At the r²SCAN+rVV10 level, Ag2BaSiSe4 (I222, No. 23) shows a rigidity modulus of 17.1 GPa, a tensile modulus of 45.2 GPa, a lateral contraction ratio ν of 0.32, a theoretical density of 5.61 g cm⁻³, a bulk modulus (K) of 39.5 GPa and a universal anisotropy index (5G_V/GR + KV/KR − 6) of 0.69. Measurements on Ag2BaSiSe4 (tetragonal, I-42m) find a density of 5.631 g/cm³ (calculated from X-ray cell).
At the r2SCAN level, Nb3S5 (P1, No. 1) shows a rigidity modulus of 62.1 GPa, a tensile modulus of 151 GPa, a lateral contraction ratio ν of 0.22, a theoretical density of 4.95 g cm⁻³, a bulk modulus (K) of 85.8 GPa and a universal anisotropy index (5G_V/GR + KV/KR − 6) of 0.30.
According to r2SCAN, Al2PdIr2MnTi2 (P-4m2, No. 115) has a rigidity modulus of 99.8 GPa, a tensile modulus of 260 GPa, a lateral contraction ratio ν of 0.30, a theoretical density of 10.4 g cm⁻³, a bulk modulus (K) of 219 GPa and a universal anisotropy index (5G_V/GR + KV/KR − 6) of 0.43.
According to r²SCAN+U+rVV10, C4H6MnO5 (Pna2_1, No. 33) has a rigidity modulus of 10.1 GPa, a tensile modulus of 27.4 GPa, a lateral contraction ratio ν of 0.35, a theoretical density of 2.00 g cm⁻³, a bulk modulus (K) of 30.8 GPa and a universal anisotropy index (5G_V/GR + KV/KR − 6) of 6.2.
According to r2SCAN, GaHf2N (P6_3/mmc, No. 194) has a rigidity modulus of 112 GPa, a tensile modulus of 276 GPa, a lateral contraction ratio ν of 0.23, a theoretical density of 11.9 g cm⁻³, a bulk modulus (K) of 172 GPa and a universal anisotropy index (5G_V/GR + KV/KR − 6) of 0.08.
At the r²SCAN+rVV10 level, KZnAs (P-6m2) shows a rigidity modulus of 26.3 GPa, a tensile modulus of 64.1 GPa, a lateral contraction ratio ν of 0.22, a theoretical density of 3.84 g cm⁻³, a bulk modulus (K) of 33.6 GPa and a universal anisotropy index (5G_V/GR + KV/KR − 6) of 1.7.
At the r²SCAN+U level, MoMnF6 (P-1, No. 2) shows a rigidity modulus of 18.5 GPa, a tensile modulus of 41.0 GPa, a lateral contraction ratio ν of 0.10, a theoretical density of 3.87 g cm⁻³, a bulk modulus (K) of 12.9 GPa and a universal anisotropy index (5G_V/GR + KV/KR − 6) of 5.4.
At the r²SCAN+rVV10 level, Hg2TlCsSe4 (I222, No. 23) shows a rigidity modulus of 8.9 GPa, a tensile modulus of 23.0 GPa, a lateral contraction ratio ν of 0.29, a theoretical density of 6.55 g cm⁻³, a bulk modulus (K) of 16.8 GPa and a universal anisotropy index (5G_V/GR + KV/KR − 6) of 0.98.
At the r2SCAN level, CuPdNi2N (P4/mmm, No. 123) shows a rigidity modulus of 70.3 GPa, a tensile modulus of 190 GPa, a lateral contraction ratio ν of 0.35, a theoretical density of 9.20 g cm⁻³, a bulk modulus (K) of 208 GPa and a universal anisotropy index (5G_V/GR + KV/KR − 6) of 0.17.
At the r2SCAN level, PtPd2Sr8 (C2/m, No. 12) shows a rigidity modulus of 11.1 GPa, a tensile modulus of 28.7 GPa, a lateral contraction ratio ν of 0.29, a theoretical density of 4.13 g cm⁻³, a bulk modulus (K) of 23.1 GPa and a universal anisotropy index (5G_V/GR + KV/KR − 6) of 0.70.
At the r2SCAN level, Ti2Ca2SrO7 (I4/mmm, No. 139) shows a rigidity modulus of 99.5 GPa, a tensile modulus of 249 GPa, a lateral contraction ratio ν of 0.25, a theoretical density of 4.25 g cm⁻³, a bulk modulus (K) of 165 GPa and a universal anisotropy index (5G_V/GR + KV/KR − 6) of 0.03.
At the r2SCAN level, Mn4WTa3 (Pmmm, No. 47) shows a rigidity modulus of 133 GPa, a tensile modulus of 343 GPa, a lateral contraction ratio ν of 0.29, a theoretical density of 14.2 g cm⁻³, a bulk modulus (K) of 268 GPa and a universal anisotropy index (5G_V/GR + KV/KR − 6) of 0.32.
According to r2SCAN, NpB2 (P6/mmm, No. 191) has a rigidity modulus of 167 GPa, a tensile modulus of 372 GPa, a lateral contraction ratio ν of 0.11, a theoretical density of 12.4 g cm⁻³, a bulk modulus (K) of 157 GPa and a universal anisotropy index (5G_V/GR + KV/KR − 6) of 0.19. Experimentally, NpB2 (P6/mmm) has a density of 12.47 g/cm³ (hexagonal, theoretical density).
At the r2SCAN level, Au5Ca4Ba (P4/mmm, No. 123) shows a rigidity modulus of 20.1 GPa, a tensile modulus of 53.2 GPa, a lateral contraction ratio ν of 0.33, a theoretical density of 8.55 g cm⁻³, a bulk modulus (K) of 51.0 GPa and a universal anisotropy index (5G_V/GR + KV/KR − 6) of 0.05.
According to r²SCAN+U, CuFe2P3O12 (R-3c, No. 167) has a rigidity modulus of 45.4 GPa, a tensile modulus of 123 GPa, a lateral contraction ratio ν of 0.35, a theoretical density of 3.58 g cm⁻³, a bulk modulus (K) of 133 GPa and a universal anisotropy index (5G_V/GR + KV/KR − 6) of 0.76.
According to r2SCAN, NdSF (P4/nmm, No. 129) has a rigidity modulus of 54.7 GPa, a tensile modulus of 140 GPa, a lateral contraction ratio ν of 0.28, a theoretical density of 6.01 g cm⁻³, a bulk modulus (K) of 107 GPa and a universal anisotropy index (5G_V/GR + KV/KR − 6) of 0.13. In experiments on it, the density is 6.1 g/cm³ (tetragonal PbFCl type, 298 K, directly measured, not X-ray).
According to r2SCAN, In3Pd2Mg (Cmcm, No. 63) has a rigidity modulus of 39.7 GPa, a tensile modulus of 101 GPa, a lateral contraction ratio ν of 0.27, a theoretical density of 7.76 g cm⁻³, a bulk modulus (K) of 72.1 GPa and a universal anisotropy index (5G_V/GR + KV/KR − 6) of 0.37.
At the r2SCAN level, SrNi3 (R-3m) shows a rigidity modulus of 35.9 GPa, a tensile modulus of 93.2 GPa, a lateral contraction ratio ν of 0.30, a theoretical density of 6.07 g cm⁻³, a bulk modulus (K) of 73.5 GPa and a universal anisotropy index (5G_V/GR + KV/KR − 6) of 4.4.
According to r2SCAN, InPdZr6 (Pm-3, No. 200) has a rigidity modulus of 41.8 GPa, a tensile modulus of 111 GPa, a lateral contraction ratio ν of 0.33, a theoretical density of 7.46 g cm⁻³, a bulk modulus (K) of 108 GPa and a universal anisotropy index (5G_V/GR + KV/KR − 6) of 0.60.
At the r2SCAN level, NbVSb4 (Cm) shows a rigidity modulus of 70.0 GPa, a tensile modulus of 165 GPa, a lateral contraction ratio ν of 0.18, a theoretical density of 7.96 g cm⁻³, a bulk modulus (K) of 84.9 GPa and a universal anisotropy index (5G_V/GR + KV/KR − 6) of 0.44.
At the r2SCAN level, AlGaMn6 (P4/mmm, No. 123) shows a rigidity modulus of 55.5 GPa, a tensile modulus of 136 GPa, a lateral contraction ratio ν of 0.23, a theoretical density of 6.24 g cm⁻³, a bulk modulus (K) of 82.6 GPa and a universal anisotropy index (5G_V/GR + KV/KR − 6) of 3.0.
At the r2SCAN level, Mg4CuAu2 (R-3m) shows a rigidity modulus of 32.7 GPa, a tensile modulus of 85.4 GPa, a lateral contraction ratio ν of 0.31, a theoretical density of 7.14 g cm⁻³, a bulk modulus (K) of 73.0 GPa and a universal anisotropy index (5G_V/GR + KV/KR − 6) of 0.35.
According to r2SCAN, Zn5AuAg2 (I4/mmm, No. 139) has a rigidity modulus of 26.9 GPa, a tensile modulus of 74.6 GPa, a lateral contraction ratio ν of 0.39, a theoretical density of 10.1 g cm⁻³, a bulk modulus (K) of 112 GPa and a universal anisotropy index (5G_V/GR + KV/KR − 6) of 7.8.
At the r2SCAN level, FeY2Si4 (Amm2, No. 38) shows a rigidity modulus of 60.1 GPa, a tensile modulus of 146 GPa, a lateral contraction ratio ν of 0.21, a theoretical density of 4.53 g cm⁻³, a bulk modulus (K) of 80.5 GPa and a universal anisotropy index (5G_V/GR + KV/KR − 6) of 0.65.
According to r2SCAN, Ga2BaSi2O8 (C2/c, No. 15) has a rigidity modulus of 32.8 GPa, a tensile modulus of 87.0 GPa, a lateral contraction ratio ν of 0.33, a theoretical density of 3.99 g cm⁻³, a bulk modulus (K) of 82.9 GPa and a universal anisotropy index (5G_V/GR + KV/KR − 6) of 0.72.
According to r²SCAN+rVV10, IrSrBaSi (R3m, No. 160) has a rigidity modulus of 8.4 GPa, a tensile modulus of 23.0 GPa, a lateral contraction ratio ν of 0.37, a theoretical density of 5.64 g cm⁻³, a bulk modulus (K) of 28.2 GPa and a universal anisotropy index (5G_V/GR + KV/KR − 6) of 9.5.
At the r2SCAN level, SnRhMg3 (Cmcm, No. 63) shows a rigidity modulus of 34.8 GPa, a tensile modulus of 90.0 GPa, a lateral contraction ratio ν of 0.29, a theoretical density of 5.02 g cm⁻³, a bulk modulus (K) of 72.8 GPa and a universal anisotropy index (5G_V/GR + KV/KR − 6) of 0.75.
According to r²SCAN+U, V2FeBa2O9 (P2_1/m, No. 11) has a rigidity modulus of 25.8 GPa, a tensile modulus of 67.1 GPa, a lateral contraction ratio ν of 0.30, a theoretical density of 4.58 g cm⁻³, a bulk modulus (K) of 50.6 GPa and a universal anisotropy index (5G_V/GR + KV/KR − 6) of 1.1.
According to r2SCAN, Rb3H6TeO6Cl3 (R-3c, No. 167) has a rigidity modulus of 8.0 GPa, a tensile modulus of 20.9 GPa, a lateral contraction ratio ν of 0.31, a theoretical density of 3.03 g cm⁻³, a bulk modulus (K) of 17.4 GPa and a universal anisotropy index (5G_V/GR + KV/KR − 6) of 0.70.
At the r2SCAN level, Zr5Hf (P6/mmm, No. 191) shows a rigidity modulus of 55.2 GPa, a tensile modulus of 140 GPa, a lateral contraction ratio ν of 0.27, a theoretical density of 7.67 g cm⁻³, a bulk modulus (K) of 100 GPa and a universal anisotropy index (5G_V/GR + KV/KR − 6) of 0.28.
At the r²SCAN+U level, Ca2FeIrO6 (P21/c) shows a rigidity modulus of 79.7 GPa, a tensile modulus of 208 GPa, a lateral contraction ratio ν of 0.30, a theoretical density of 6.20 g cm⁻³, a bulk modulus (K) of 176 GPa and a universal anisotropy index (5G_V/GR + KV/KR − 6) of 0.17.
According to r2SCAN, CuRhMg4 (I422, No. 97) has a rigidity modulus of 36.2 GPa, a tensile modulus of 92.2 GPa, a lateral contraction ratio ν of 0.27, a theoretical density of 4.07 g cm⁻³, a bulk modulus (K) of 68.2 GPa and a universal anisotropy index (5G_V/GR + KV/KR − 6) of 0.63.